DFT results

| formula | symmetry | case | functional | result | measured |
|---|---|---|---|---|---|
| GaAlAs2 | P3m1 | P3m1 order with 50% unlike pairs | r²SCAN+D3(BJ) | ΔE relative to the P3m1 ordered structure (33% unlike pairs) 0.710 meV atom⁻¹ | - |
| MgO | - | sheet | WC | EA 1.21 eV | - |
| tetragonal Ga2PAs | P-4m2 | at the lattice parameters of Al2PAs | hybrid DFT (HSE06) | calculated smallest valence-to-conduction band gap at the same k-point 1.746 eV | GaP0.5As0.5 (alloy, F-43m): smallest direct gap 2.04 eV (polycrystal, 1e+17 carriers per cm³, 300 K, electroreflectance) |
| Ga3AlN4 | Amm2 | +2% uniaxial strain along [010], other dimensions held | HSE06@PBE | calculated VBM–CBM gap 3.32 eV | Al0.25Ga0.75N (alloy, amorphous): optical gap 4.1 eV (film, from transmission cutoff near 300 nm, UV-visible transmission) |